{"formula": "Ba2N (dibarium nitride)", "sg": "R-3m", "case": "(11-20) face, thickness t = 7.9 Å", "xc": "DFT-r2SCAN", "work function φ [eV]": 1.88}
{"formula": "(11-20)-oriented Ti2Ru3Sb2 surface", "sg": "R3m", "case": "thickness t = 10.9 Å", "xc": "DFT-PBEsol", "work function φ [eV]": 4.12}
{"formula": "(010)-oriented Y2Ni2Sn surface", "sg": "Immm", "case": "thickness t = 11.1 Å", "xc": "DFT (LDA)", "work function φ [eV]": 4.09}
{"formula": "FeCo3Pd2", "sg": "P3m1", "case": "(11-20) surface, 3.9 Å film", "xc": "HSEsol", "work function φ [eV]": 4.46}
{"formula": "HfPtNiIn", "case": "(110) film, thickness ≈ 9 Å, Sn substituted for the outermost In", "xc": "DFT-PBEsol", "work function φ [eV]": 4.32}
{"formula": "Ta2AuAl", "case": "(110) film, thickness ≈ 8 Å, Sn substituted for the outermost Al", "xc": "DFT-HSE06", "work function φ [eV]": 4.43}
{"formula": "(110)-oriented Ni2AgCuIn8 surface", "sg": "P422", "case": "thickness t = 9.3 Å", "xc": "BEEF-vdW", "work function φ [eV]": 4.56}
{"formula": "(100)-oriented CaZn3Al surface", "sg": "I4mm", "case": "thickness t = 10.4 Å", "xc": "SOGGA", "work function φ [eV]": 3.76}
{"formula": "NbMoSi", "sg": "Pnma", "case": "(001) surface, 4.0 Å film", "xc": "r2SCAN+rVV10", "work function φ [eV]": 4.43}
{"formula": "TiAu3Zn2", "sg": "P4/mmm", "case": "(110) surface, 8.6 Å film", "xc": "r2SCAN+D3(BJ)-ATM", "work function φ [eV]": 4.54}
{"formula": "BaSr2Au6", "case": "(10-10) film, ~7 Å thick ({11-20} of the parent hexagonal lattice), outermost Au replaced by Cu", "xc": "DFT-HSE06", "work function φ [eV]": 3.05}
{"formula": "(111)-oriented Sc2Rh6B surface", "sg": "Fm-3m", "case": "thickness t = 4.6 Å", "xc": "DFT-HSE06", "work function φ [eV]": 4.57}
{"formula": "TaNi2S3", "sg": "P21/m", "case": "sheet, 2 layers", "xc": "rev-vdW-DF2", "work function φ [eV]": 5.49}
{"formula": "Pd2Ni3GeSi3", "sg": "Amm2", "case": "(010) surface, 16.1 Å film", "xc": "HSEsol", "work function φ [eV]": 4.91}
{"formula": "CaZn2AlSi", "sg": "I-4m2", "case": "(100) surface, 8.0 Å film", "xc": "DFT-r2SCAN", "work function φ [eV]": 4.04}
{"formula": "CrAl", "case": "(110) film, thickness t ≈ 11 Å", "xc": "DFT-PBEsol", "remark": "doubtful", "work function φ [eV]": 4.25}